Q: What does GGA-PBE give for Ga3AlN4 (P3m1) (-1% uniaxial strain along [0001])?
A: The avg. transverse strain ε$_{T}$ is 0.189 %.

Task: estimate the GGA-PBEsol result for TaIrAl2 (I-4m2) (-2.4% uniaxial strain along [110]).
Answer: avg. transverse strain ε$_{T}$ 0.649 %

Q: What does GGA-PBE give for Fe6PtNi5 (P4/mmm) (-0.8% uniaxial strain along [110])?
A: The avg. transverse strain ε$_{T}$ is 0.311 %.

Task: estimate the GGA-PBE result for tetragonal RuIn$_{3}$ (P4$_{2}$/mnm, tetragonal) (+1.5% uniaxial strain along [110]).
Answer: avg. transverse strain ε$_{T}$ -0.447 %

Task: estimate the r²SCAN result for trigonal Sc$_{2}$InN$_{3}$ (P$\bar{3}$m1, trigonal) (+1% uniaxial strain along [0001]).
Answer: avg. transverse strain ε$_{T}$ -0.179 %

Task: estimate the GGA-PBEsol result for tetragonal Hf$_{3}$ZrO$_{8}$ (P$\bar{4}$2m, tetragonal) (-1% uniaxial strain along [001]).
Answer: avg. transverse strain ε$_{T}$ 0.116 %

Q: What does PBE+D3(BJ) give for rhombohedral In$_{2}$SeS (R3m, rhombohedral) (+0.75% uniaxial strain along [0001])?
A: The avg. transverse strain ε$_{T}$ is -0.110 %.

Task: estimate the GGA-PBE result for alpha-Si$_{3}$N$_{4}$ (+0.8% uniaxial strain along [11-20]).
Answer: avg. transverse strain ε$_{T}$ -0.193 %

Q: What does GGA-PBEsol give for GaFeO3 (R-3) (-1.5% uniaxial strain along [1-100])?
A: The avg. transverse strain ε$_{T}$ is 0.523 %.

Task: estimate the GGA-PBE result for Mg3CdZn2O6 (P3m1) (+0.5% uniaxial strain along [11-20]).
Answer: avg. transverse strain ε$_{T}$ -0.174 %

Q: What does GGA-PBE give for hexagonal NbSiC$_{2}$ (P6$_{3}$mc, hexagonal) (-1.6% uniaxial strain along [11-20])?
A: The avg. transverse strain ε$_{T}$ is 0.386 %.

Q: What does GGA-PBE give for clinopyroxene MgGeO3 (C2/c) (+4.5% uniaxial strain along [001])?
A: The avg. transverse strain ε$_{T}$ is -0.925 %.

Q: What does DFT-LDA give for In5Bi3 (I4/mcm) (-2% uniaxial strain along [110])?
A: The avg. transverse strain ε$_{T}$ is 0.831 %.

Q: What does GGA-PBEsol give for TiWCr2C2 (P4mm) (-0.75% uniaxial strain along [110])?
A: The avg. transverse strain ε$_{T}$ is 0.142 %.